Computed values

CO$_2$ in Pbcn, pressurized to 3 GPa / r2SCAN0 / calculated smallest direct gap: 9.641 eV
Ca2IrPtO6 in P-3m1 / r²SCAN / formation energy: -1.53 eV/atom
Ca$_2$AuCu$_4$As$_3$ in P-4m2, (001) in-plane biaxial strain of +1.2% / r²SCAN / density of states within about 0.2 eV of the Fermi level: 0.314 states/eV per atom / mean in-plane stress, positive in tension: 1.083 GPa
Na$_2$O in P4$_2$/mnm / r²SCAN / formation energy: -1.34 eV/atom [experimental value: Na2O (Fm-3m): formation enthalpy -414.22 kJ/mol (298.15 K)]